Task: estimate the PBE+D3(BJ) result for a sheet of Sb2SSeTe (R3m) (3 layers) (remark: doubtful).
Answer: EA 5.39 eV

Task: estimate the DFT-PBEsol result for a neutral zirconium antisite on the mercury site (Zr_Hg) in Zr4CuHg (P4/mmm) (24-atom simulation cell, with respect to the elemental phases) (remark: doubtful: it includes the strain energy of another functional's geometry).
Answer: defect formation enthalpy ΔHf 1.02 eV

Q: What does optB88-vdW give for HfTi2N2O (I4mm)?
A: The average DOS within approximately ±0.4 eV of the Fermi level is 0.447 states/eV per atom.

Q: What does r²SCAN+rVV10 give for the (001) surface plane of B11 ZrAg (13.1 Å thick film)?
A: The average DOS within approximately ±0.2 eV of the Fermi level is 0.992 states/eV per atom.

Q: What does rSCAN give for the (001) surface of Li4NH (I41/a) (9.8 Å film) (remark: doubtful: it includes the strain energy of another functional's geometry)?
A: The specific surface energy is 0.88 J/m².

Task: estimate the vdW-DF-C09 result for a neutral tellurium vacancy (V_Te) (next to 3 Ti) in TiTaTe4 (P-3m1) (supercell of 24 atoms).
Answer: average DOS within approximately ±0.4 eV of the Fermi level 0.688 states/eV per atom

Q: What does DFT-PBE give for the (100) surface plane of Y2ScInN4 (I4/mmm) (11.9 Å thick film)?
A: The ionisation energy is 3.46 eV.

Task: estimate the DFT (LDA) result for a two-dimensional crystal of α-PbO (P4/nmm) (1 ML).
Answer: EA 2.40 eV